{"formula": "GaAl3P4", "sg": "No. 215", "xc": "HSE06", "calculated Eg^dir [eV]": 2.31, "D_calc [g/cm^3]": 2.78, "formation energy ΔEcp relative to the most competing phases [meV atom⁻¹]": 3}
{"formula": "Ga5As5H5I2BrCl2", "sg": "No. 31", "xc": "HSE06+D3", "calculated Eg^dir [eV]": 2.41, "calculated band gap including spin-orbit coupling [eV]": 2.27, "D_calc [g/cm^3]": 4.15, "formation energy ΔEcp relative to the most competing phases [meV atom⁻¹]": 44}
{"formula": "HgAl2SiAs4", "sg": "No. 31", "xc": "HSE06", "calculated Eg^dir [eV]": 1.78, "calculated band gap including spin-orbit coupling [eV]": 1.68, "D_calc [g/cm^3]": 5.17, "formation energy ΔEcp relative to the most competing phases [meV atom⁻¹]": 16}
{"formula": "CuCdAlTe3", "sg": "Cm", "xc": "HSE06", "calculated Eg^dir [eV]": 1.52, "calculated band gap including spin-orbit coupling [eV]": 1.36}
{"formula": "Cs2Pd3PtSe6", "sg": "No. 166", "xc": "HSE06", "calculated Eg^dir [eV]": 2.00}
{"formula": "HgSn2As2", "sg": "Pnnm", "xc": "r²SCANh", "calculated Eg^dir [eV]": 0.90, "D_calc [g/cm^3]": 6.92, "formation energy ΔEcp relative to the most competing phases [meV atom⁻¹]": 13}
{"formula": "KBa6Ag3Te14", "sg": "P63/mcm", "xc": "HSE06", "calculated Eg^dir [eV]": 1.55}
{"formula": "Ba2AuO3", "sg": "No. 12", "xc": "HSE06", "calculated Eg^dir [eV]": 2.85, "calculated band gap including spin-orbit coupling [eV]": 2.35}
{"formula": "CaY4ReIr2AlH24", "sg": "No. 160", "xc": "HSE06", "calculated Eg^dir [eV]": 2.29}
{"formula": "CaGa2O4", "sg": "P21/c", "xc": "HSE06", "calculated Eg^dir [eV]": 4.71, "calculated band gap including spin-orbit coupling [eV]": 4.71}
{"formula": "BiCoSe", "sg": "No. 198", "xc": "HSE06", "calculated Eg^dir [eV]": 0.93}
{"formula": "KBa2SiO4F", "sg": "No. 140", "xc": "HSE06", "calculated Eg^dir [eV]": 6.28}